First-principles data

formula, system, functional, remark, armchair 2D stress σ_ac (positive = tensile) [N/m], 2D stress in the zigzag direction (tensile positive) [N/m]
an SnS-type monolayer of GeS, "at +4% strain along the armchair axis with the other axis held, relaxed from a polar start", r2SCAN, not checked against measurements, 0.60, 0.54
SnS-type SnTe monolayer, "armchair-direction strain of +4%, laterally clamped, geometry optimization from a polar state", PBEsol, not checked against measurements, 1.22, 0.77
an SnS-type monolayer of SnS, "at +1% biaxial strain, relaxed from a polar start", r²SCAN+rVV10, not checked against measurements, 0.30, 0.56